Calculations on LiCaFeN<sub>2</sub> (No. 14) with r2SCAN yield a magnetic moment per atom of 0.00 μB/atom. With r2SCAN+U, we obtain for fluorite-type CoF<sub>2</sub> a ρ of 5.21 g/cm^3 and a formation energy with respect to competing phases of 36 meV atom⁻¹. As measured, CoF2 (P42/mnm) has a density of 4.46 g/cm³ (298 K).